DFT results

At the r²SCAN+D3(BJ) level, C4H6O2Se2 (P-1) (fixed C4H6O2S2 cell) (remark: doubtful) shows a CBM effective mass of 3.42 m0. At the HSE06 level, NiGeF4 (C2/c) shows a CBM effective mass of 1.23 m0. At the PBEsol level, scotlandite (lead sulfite) shows a CBM effective mass of 0.68 m0. According to HSE06, LiHfPtGa (F-43m) has a CBM effective mass of 1.42 m0. At the LDA level, MgAu2F8 (I422) (remark: doubtful) shows a CBM effective mass of 1.48 m0. At the TASK level, Mg6SeS2Te3 (P31m) ((0001) in-plane biaxial strain of +1%) shows a CBM effective mass of 0.31 m0. According to PBEsol, BaCaZr2O6 (Amm2) has a CBM effective mass of 0.74 m0. At the HSE06+D3 level, phosphorus pentachloride (P2_1/c) shows a CBM effective mass of 1.21 m0. According to HSE06+D3(BJ), C7H11NO4 (P2_1) (4 GPa) (remark: doubtful) has a CBM effective mass of 3.61 m0. According to MS2, Cs2AuH5 (I4mm) (-3% biaxial strain in the (001) plane) has a CBM effective mass of 0.73 m0. According to r2SCAN, KVCl6 (F-43m) (ε_[111] = +1%, uniaxial) (remark: doubtful) has a CBM effective mass of 1.93 m0. According to PBEsol, SnSi2O6 (C222) ((001) in-plane biaxial strain of -1.2%) has a CBM effective mass of 0.62 m0.